DFT results

Compound & Symmetry & System & Theory & Remark & Result \\
\hline
TiPdGe & P-62m & +1.2% biaxial strain in the (0001) plane & r2SCAN meta-GGA & - & min. optical phonon freq. at Γ (imag. as negative) 78.78 1/cm \\
Cs3KLi2P2 & Pm & +1.12% shear strain between [001] and [010] & HSE06 hybrid DFT & - & calculated lowest direct band-gap energy E_dir 1.645 eV \\
Cu₂CdSiSeSTe₂ & P1 & - & DFT-LDA & - & hole eff. mass (directional harmonic avg.) 0.176 m_0; maximum zone-centre vibrational frequency of the computational cell 446.3 1/cm; ΔH_mix relative to Cu₂CdSiS₂Te₂ (C2) and Cu₂CdSiSe₂Te₂ (C2) 0.330 meV per atom \\
Mg₂La₂Pd intermetallic & I4/mmm & +3% biaxial strain parallel to (001) & HSEsol & without LO-TO splitting & highest-frequency Γ mode without LO–TO splitting 213 1/cm \\
TaAlCo₄ intermetallic & F-43m & - & HSE06 hybrid DFT & without LO-TO splitting & highest-frequency Γ mode without LO–TO splitting 407 1/cm \\
ZrSn₃S₈ (zirconium tin sulfide) & R-3m & - & HSE06 hybrid DFT & - & calculated bandgap energy 1.56 eV \\
Pb₆CdTe₇ (lead cadmium telluride) & I4/mmm & - & LC-ωPBE & - & calculated bandgap energy 4.54 eV \\
AlB₂N₃ & P3m1 & P = 10 GPa & r2SCAN meta-GGA & - & ΔV/V -3.153 % \\
Zn₃Se₂O & Cmc2₁ & - & r2SCAN meta-GGA & - & E_form -1.04 eV/atom \\
Ta₃MoGa₂C₂ (tantalum molybdenum gallium carbide) & P3m1 & - & DFT-LDA & - & E_form -0.48 eV/atom \\
HfSnO₄ (hafnium tin oxide) & I4₁/amd & - & r2SCAN meta-GGA & - & min. optical phonon freq. at Γ (imag. as negative) 68.18 1/cm \\
MgLuAlO₄ (magnesium lutetium aluminum oxide) & Imma & - & HSE06+BSE & - & refractive index at λ = 589 nm from the Bethe–Salpeter equation 1.905 \\
Cs2Ca2AsP & P4mm & - & r2SCAN meta-GGA & - & min. optical phonon freq. at Γ (imag. as negative) 46.18 1/cm; κl,avg (300 K) 1.446 W/m-K; phonon thermal conductivity perpendicular to the c-axis at 300 K 1.805 W/m-K; c-axis κ_lat at 300 K 0.730 W/m-K; mean κ_lat of the monoisotopic crystal at T = 300 K 1.462 W/m-K \\
TlAgCd2F4Cl2 & I4mm & at 1 GPa & PET-OMat-S (machine-learned potential) & doubtful: it relaxed to a cell whose proportions differ from the given one's by over 8%; without LO-TO splitting & highest-frequency Γ mode without LO–TO splitting 431 1/cm \\
Hf₃Pt₂SSe₉ & P3m1 & uniaxially strained by +1% along [1-100] & rVV10 & - & strain energy per atom 0.816 meV per atom; uniaxial normal stress (compression negative) 1.083 GPa \\
TiAl3-type VPt₃ & - & +1.5% strain along the [110] axis, no transverse cell relaxation & DFT (PBEsol) & without LO-TO splitting & highest-frequency Γ mode without LO–TO splitting 180 1/cm \\